First-principles data

Task: estimate the r2SCAN+rVV10 result for Li₂HfAs₂ (space group No. 164).
Answer: volume 18.1 Å³/atom